DFT results

compound	symmetry	case	experiment	functional	remark	result
CdSnS₂	P4mm, no. 99	under an applied pressure of 1 GPa	-	rev-vdW-DF2	-	atomic volume 23 Å³ per atom
orthorhombic iron diselenide	-	[010] axis strained uniaxially by -1.2%	unstrained FeSe2 (Pnnm): band gap 0.9 eV	HSE06	doubtful	theoretical energy gap 1.6 eV
silicon carbide (SiC)	P6̄m2, no. 187	-	-	GFN1-xTB (tight binding)	-	near-Fermi-level density of states (DOS, window half-width ≈ 0.2 eV) 0.404 states/eV per atom; average Fermi velocity 5.701 10⁵ m/s; energy relative to the P3m1 phase 1360 meV atom⁻¹
HfVTi2O8	Cmmm	+1.6% uniaxial strain along [100]	-	PBEsol	-	atomic volume 11 Å³ per atom
ZrPtSi2	Pmn21	+2.4% biaxial strain in the (010) plane, other dimensions held	-	PET-OMat-S (machine-learned potential)	-	strain energy 18.41 meV atom⁻¹; mean in-plane normal stress in the tension-positive convention 7.276 GPa
Mn₂PI	Cm, no. 8	[100] axis strained uniaxially by -1%	-	PBE	-	magnetic moment per atom 0.0 Bohr magnetons per atom
AgInSSe	Cc, no. 9	-	-	mBJ	-	theoretical energy gap 1.2 eV
LuAl3O6	R3	-	-	PBE	-	theoretical energy gap 4.8 eV